Simulation summary

## CuPd5Sc6 in Immm
r2SCAN results
Sc-3d N(E_F) per eV per Sc atom: 0.74
Pd-4d N(E_F) per eV per Pd atom: 0.20
Cu-3d N(E_F) per eV per Cu atom: 0.13

## Sr(BrO3)2·H2O in C2/c
r²SCAN with spin–orbit coupling results
hole-band spin splitting: 0.00 meV
valence-band spin-splitting strength α_v: 0.00 eV Å
spin-orbit-induced spin splitting in the conduction band: 0.00 meV
linear spin-splitting coefficient of the conduction band: 0.00 eV Å

## GeLa6Sn2Te3 in C2/m
HSE06 results
calculated bandgap: 0.0 eV

## RbTaSiS5 in P-1
HSE06 results
calculated bandgap: 1.6 eV

## CaScZrIr2 in I-4m2
r2SCAN results
D(E_F): 0.49 per eV per atom

## CoPd2 in I4/mmm
r2SCAN results
spontaneous magnetization: 0.77 T
spin polarisation at the Fermi level: -61 %

## Sr5Si2P6 in Pbam
r²SCAN+rVV10 shifted to the HSE06 gap results
static refractive index n(0): 2.88
high-frequency relative permittivity: 8.30
optical constant n at 589 nm: 3.19
optical anisotropy Δn in the long-wavelength limit: 0.038
double refraction for 589 nm light: 0.048
lowest photon energy with direct absorption coefficient α_dir ≥ 1 μm⁻¹: 1.37 eV

## AgCl2SSb in Cmcm
r²SCAN+rVV10 results
per-atom electron population of the occupied Ag(4d) states: 9.8
barycentre of the filled part of the Ag 4d band referenced to the valence band edge E_v: -2.92 eV
per-atom electron population of the occupied Sb(5s) states: 1.9
barycentre of the filled part of the Sb 5s band referenced to the valence band edge E_v: -8.43 eV
per-atom electron population of the occupied Sb(5p) states: 2.2
per-atom electron population of the occupied S(3p) states: 4.6

## Cd2Mg2SeTe3 in C2
r²SCAN+rVV10 results
44 component of the elastic stiffness tensor in Voigt notation: 19.8 GPa
55 component of the elastic stiffness tensor in Voigt notation: 12.3 GPa
66 component of the elastic stiffness tensor in Voigt notation: 20.0 GPa
15 component of the elastic stiffness tensor in Voigt notation: -5.8 GPa
25 component of the elastic stiffness tensor in Voigt notation: -0.1 GPa
35 component of the elastic stiffness tensor in Voigt notation: 5.6 GPa

## HfMoTa2 in Immm
r2SCAN results
average Bader volume of Hf: 15.0 Å3
average Bader volume of Ta: 19.0 Å3
average Bader volume of Mo: 20.1 Å3

## NbRu2Zn in Fm-3m
r2SCAN results
D(E_F): 0.82 per eV per atom

## C6H10CoO6 in C2/c
r²SCAN+U+rVV10 results
principal EFG component V_zz at the Co site: 9.96 ×10²¹ V/m²
η_Q(Co): 0.63
absolute value of the nuclear quadrupole coupling constant of cobalt: 101 MHz
highest-frequency Co NQR line: 20.8 MHz

## FLa3Mo4O16 in P-1
HSE06 results
calculated bandgap: 5.1 eV

## Li6O4Zn in P42/nmc
r2SCAN results
average Bader volume of Li: 2.9 Å3
average Bader volume of Zn: 11.4 Å3
average Bader volume of O: 17.1 Å3

## Ca3Fe6O16Sn2 in Pm
r²SCAN+U results
compression modulus: 155 GPa

## V4CH3 in R-3m
r2SCAN results
D(E_F): 0.57 per eV per atom

## CrLi4O12Te2V in P1
r2SCAN results
d_NN(V–O): 1.74 Å
d_NN(Te–O): 1.88 Å
d_NN(Li–O): 1.92 Å
d_NN(Cr–O): 1.95 Å

## Ag4Mg2ScY in R-3m
r2SCAN results
450 nm reflectance: 44 %
550 nm reflectance: 49 %
633 nm reflectance: 57 %
650 nm reflectance: 61 %

## InMg4Y5 in P4/mmm
r2SCAN results
volume dependence of the magnetic moment, ∂ln m/∂ln V: 1.78
modulus of hydrostatic compression: 47.3 GPa

## CuGaLaNiSn in P4/nmm
r2SCAN results
width of the energy range where the principal components of Re ε differ in sign: 0.00 eV
average interband contribution to Im(ε) in the 800–2500 nm range: 39

## AgCs2O7P2 in Cc
r2SCAN results
net spin moment: 0.0 Bohr magnetons per atom

## RbVCl6 in C2/m
r²SCAN+rVV10 shifted to the HSE06 gap results
static refractive index n(0): 2.27
high-frequency relative permittivity: 5.17
optical constant n at 589 nm: 3.07
optical anisotropy Δn in the long-wavelength limit: 0.200
double refraction for 589 nm light: 0.212
lowest photon energy with direct absorption coefficient α_dir ≥ 1 μm⁻¹: 1.83 eV

## LiSe2Tl3 in C2/m
r²SCAN+rVV10 results
formation energy from the elements: -0.6 eV atom⁻¹

## Al2PuAmO6 in Cm
r2SCAN results
formation energy from the elements: -3.4 eV atom⁻¹